Calculations on monoclinic AgBiO2 in P21/m with DFT (r2SCAN) yield a d_min(Bi–any atom) of 2.145 angstrom.